Computed values

PBE0-1/3 run on tetragonal CaTl2GeSe4 (I-42m, #121) finished: elastic stiffness constant C11 = 40.43 GPa, elastic stiffness constant C12 = 10.44 GPa, elastic stiffness constant C13 = 15.75 GPa, elastic stiffness constant C33 = 66.71 GPa, elastic stiffness constant C44 = -2.86 GPa
DFT (PBEsol) run on rhombohedral CaPbF6 (R-3, #148) (remark: doubtful: the cell is unstable against strain in DFT) finished: elastic stiffness constant C11 = 44.55 GPa, elastic stiffness constant C12 = 68.80 GPa, elastic stiffness constant C13 = 28.04 GPa, elastic stiffness constant C33 = 104.2 GPa, elastic stiffness constant C44 = -21.54 GPa
PET-OMat-S (machine-learned potential) run on tetragonal HfNbIn (I4mm, #107) (remark: doubtful: the cell is unstable against strain in DFT) finished: elastic stiffness constant C11 = 135.3 GPa, elastic stiffness constant C12 = 140.2 GPa, elastic stiffness constant C13 = 84.01 GPa, elastic stiffness constant C33 = 158.2 GPa, elastic stiffness constant C44 = 76.09 GPa
PET-OMAD-S (machine-learned potential) run on face-centered cubic Zr finished: elastic stiffness constant C11 = 77.03 GPa, elastic stiffness constant C12 = 82.62 GPa, elastic stiffness constant C44 = 31.80 GPa
MACE-MPA-0 (machine-learned potential) run on Pt3Si2 (R-3m) finished: elastic stiffness constant C11 = 216.6 GPa, elastic stiffness constant C12 = 193.5 GPa, elastic stiffness constant C13 = 108.8 GPa, elastic stiffness constant C33 = 249.0 GPa, elastic stiffness constant C44 = -117.5 GPa
PET-OMAD-S (machine-learned potential) run on tetragonal Mg3GeSe4 (I-42m, #121) finished: elastic stiffness constant C11 = 47.56 GPa, elastic stiffness constant C12 = 41.31 GPa, elastic stiffness constant C13 = 41.94 GPa, elastic stiffness constant C33 = 44.57 GPa, elastic stiffness constant C44 = -12.20 GPa
PET-MAD-S 1.6 (machine-learned potential) run on trigonal Li2Zn3 (P-3m1, #164) finished: elastic stiffness constant C11 = 43.16 GPa, elastic stiffness constant C12 = 50.05 GPa, elastic stiffness constant C13 = 15.88 GPa, elastic stiffness constant C33 = 82.34 GPa, elastic stiffness constant C44 = -0.23 GPa
DFT (PBEsol) run on tetragonal Na2CuPS4 (I-4, #82) finished: elastic stiffness constant C11 = 69.51 GPa, elastic stiffness constant C12 = 31.43 GPa, elastic stiffness constant C13 = 35.26 GPa, elastic stiffness constant C33 = 31.33 GPa, elastic stiffness constant C44 = 19.49 GPa
PET-OMat-S (machine-learned potential) run on rhombohedral Ti2N (R-3m, #166) (remark: doubtful: the cell is unstable against strain in DFT) finished: elastic stiffness constant C11 = 297.9 GPa, elastic stiffness constant C12 = 84.61 GPa, elastic stiffness constant C13 = 72.84 GPa, elastic stiffness constant C33 = 283.2 GPa, elastic stiffness constant C44 = 8.43 GPa
MACE-MPA-0 (machine-learned potential) run on Au2CuAl3 (P-3m1) (remark: doubtful: the cell is unstable against strain in DFT) finished: elastic stiffness constant C11 = 132.5 GPa, elastic stiffness constant C12 = 103.0 GPa, elastic stiffness constant C13 = 84.01 GPa, elastic stiffness constant C33 = 125.8 GPa, elastic stiffness constant C44 = 1.46 GPa
rVV10 run on Tl2ZrBr6 (R-3) (remark: doubtful: the cell is unstable against strain in DFT) finished: elastic stiffness constant C11 = 23.01 GPa, elastic stiffness constant C12 = 18.23 GPa, elastic stiffness constant C13 = 16.53 GPa, elastic stiffness constant C33 = 33.49 GPa, elastic stiffness constant C44 = 1.71 GPa
PET-OMat-S (machine-learned potential) run on trigonal LiInTe2 (P3m1, #156) finished: elastic stiffness constant C11 = 37.17 GPa, elastic stiffness constant C12 = 35.24 GPa, elastic stiffness constant C13 = 16.03 GPa, elastic stiffness constant C33 = 43.76 GPa, elastic stiffness constant C44 = 2.35 GPa
PET-OMAD-S (machine-learned potential) run on tetragonal HfTaSi (P4/nmm, #129) finished: elastic stiffness constant C11 = 184.6 GPa, elastic stiffness constant C12 = 198.4 GPa, elastic stiffness constant C13 = 91.02 GPa, elastic stiffness constant C33 = 321.9 GPa, elastic stiffness constant C44 = 83.40 GPa
SevenNet-0 (machine-learned potential) run on tetragonal BaMnAs (P4/nmm, #129) (remark: doubtful: it relaxed to a cell whose proportions differ from the given one's by over 8%) finished: elastic stiffness constant C11 = 52.29 GPa, elastic stiffness constant C12 = 10.66 GPa, elastic stiffness constant C13 = 0.10 GPa, elastic stiffness constant C33 = 0.16 GPa, elastic stiffness constant C44 = -0.10 GPa
DFT (r2SCAN) run on tetragonal VGa2F4 (I4/mmm, #139) finished: elastic stiffness constant C11 = 153.2 GPa, elastic stiffness constant C12 = 43.87 GPa, elastic stiffness constant C13 = 12.61 GPa, elastic stiffness constant C33 = 130.0 GPa, elastic stiffness constant C44 = 16.15 GPa, largest on-site spin moment = 1.778 μ_B
DFT (PBEsol) run on Zr3SnH (Pm-3m) (remark: doubtful: the cell is unstable against strain in DFT) finished: elastic stiffness constant C11 = 107.3 GPa, elastic stiffness constant C12 = 124.5 GPa, elastic stiffness constant C44 = 74.01 GPa
BLYP run on tetragonal NbIr2 (I4/mmm, #139) (remark: doubtful: the cell is unstable against strain in DFT) finished: elastic stiffness constant C11 = 213.5 GPa, elastic stiffness constant C12 = 307.5 GPa, elastic stiffness constant C13 = 188.4 GPa, elastic stiffness constant C33 = 306.1 GPa, elastic stiffness constant C44 = 68.79 GPa
hybrid DFT (HSE06) run on cubic PtCuAgSb (F-43m, #216) (remark: doubtful: the cell is unstable against strain in DFT) finished: elastic stiffness constant C11 = 113.6 GPa, elastic stiffness constant C12 = 129.8 GPa, elastic stiffness constant C44 = 34.68 GPa
PET-OMat-S (machine-learned potential) run on trigonal Cd4Bi (P-3m1, #164) finished: elastic stiffness constant C11 = 31.82 GPa, elastic stiffness constant C12 = 38.96 GPa, elastic stiffness constant C13 = 35.47 GPa, elastic stiffness constant C33 = 65.64 GPa, elastic stiffness constant C44 = 2.56 GPa
MACE-MPA-0 (machine-learned potential) run on trigonal Pd2AuGaSn (P3m1, #156) (remark: doubtful: the cell is unstable against strain in DFT) finished: elastic stiffness constant C11 = 114.0 GPa, elastic stiffness constant C12 = 88.96 GPa, elastic stiffness constant C13 = 66.68 GPa, elastic stiffness constant C33 = 173.1 GPa, elastic stiffness constant C44 = -19.12 GPa
PET-MAD-S 1.6 (machine-learned potential) run on Ta2AgCu (P4mm) (remark: doubtful: the cell is unstable against strain in DFT) finished: elastic stiffness constant C11 = 173.6 GPa, elastic stiffness constant C12 = 176.8 GPa, elastic stiffness constant C13 = 104.3 GPa, elastic stiffness constant C33 = 239.0 GPa, elastic stiffness constant C44 = 68.59 GPa
DFT (PBEsol) run on Mg3HgO4 (P3m1) finished: elastic stiffness constant C11 = 152.0 GPa, elastic stiffness constant C12 = 88.02 GPa, elastic stiffness constant C13 = 79.59 GPa, elastic stiffness constant C33 = 210.6 GPa
PET-OMat-S (machine-learned potential) run on trigonal BaGa2Si2 (P-3m1, #164) finished: elastic stiffness constant C11 = 75.67 GPa, elastic stiffness constant C12 = 23.58 GPa, elastic stiffness constant C13 = 33.42 GPa, elastic stiffness constant C33 = 68.42 GPa, elastic stiffness constant C44 = -76.81 GPa
WC run on tetragonal TlPO4 (I-4, #82) finished: elastic stiffness constant C11 = 27.69 GPa, elastic stiffness constant C12 = 15.54 GPa, elastic stiffness constant C13 = 19.82 GPa, elastic stiffness constant C33 = 17.36 GPa, elastic stiffness constant C44 = 7.55 GPa
PET-MAD-S 1.6 (machine-learned potential) run on tetragonal CuAg2Sn (I4/mmm, #139) finished: elastic stiffness constant C11 = 98.32 GPa, elastic stiffness constant C12 = 109.9 GPa, elastic stiffness constant C13 = 65.29 GPa, elastic stiffness constant C33 = 118.8 GPa, elastic stiffness constant C44 = 13.38 GPa
PET-OMat-S+D3(BJ) (machine-learned potential) run on hexagonal KHI2 (P63/mmc, #194) finished: elastic stiffness constant C11 = 9.12 GPa, elastic stiffness constant C12 = 7.74 GPa, elastic stiffness constant C13 = 9.15 GPa, elastic stiffness constant C33 = 21.46 GPa, elastic stiffness constant C44 = -0.54 GPa, maximum phonon frequency at Γ (simulation cell) = 1377 cm^-1
MACE-MPA-0 (machine-learned potential) run on tetragonal IrCuAl3 (I4mm, #107) finished: elastic stiffness constant C11 = 220.0 GPa, elastic stiffness constant C12 = 96.72 GPa, elastic stiffness constant C13 = 96.36 GPa, elastic stiffness constant C33 = 135.2 GPa, elastic stiffness constant C44 = -28.22 GPa
DFT-LDA run on hexagonal Si3Sb4 (P63/m, #176) finished: elastic stiffness constant C11 = 52.30 GPa, elastic stiffness constant C12 = 24.79 GPa, elastic stiffness constant C13 = 34.85 GPa, elastic stiffness constant C33 = 68.86 GPa, elastic stiffness constant C44 = -5.59 GPa
DFT (PBEsol) run on tetragonal Na2HgSiTe4 (I-42m, #121) finished: elastic stiffness constant C11 = 30.29 GPa, elastic stiffness constant C12 = 25.73 GPa, elastic stiffness constant C13 = 19.12 GPa, elastic stiffness constant C33 = 41.50 GPa, elastic stiffness constant C44 = -4.66 GPa
PET-OMat-S (machine-learned potential) run on PdAuAgGa (I-4m2) (remark: doubtful: the cell is unstable against strain in DFT) finished: elastic stiffness constant C11 = 84.77 GPa, elastic stiffness constant C12 = 165.7 GPa, elastic stiffness constant C13 = 105.8 GPa, elastic stiffness constant C33 = 145.1 GPa, elastic stiffness constant C44 = 22.83 GPa
hybrid DFT (HSE06) run on rhombohedral Ba2Rh2Zn (R-3m, #166) finished: elastic stiffness constant C11 = 96.32 GPa, elastic stiffness constant C12 = 37.13 GPa, elastic stiffness constant C13 = 1.86 GPa, elastic stiffness constant C33 = 32.65 GPa, elastic stiffness constant C44 = -2.22 GPa
DFT (PBEsol) run on tetragonal SrSnN2 (I-42d, #122) (remark: doubtful: the cell is unstable against strain in DFT) finished: elastic stiffness constant C11 = 225.6 GPa, elastic stiffness constant C12 = 65.57 GPa, elastic stiffness constant C13 = 67.69 GPa, elastic stiffness constant C33 = 74.83 GPa, elastic stiffness constant C44 = 48.60 GPa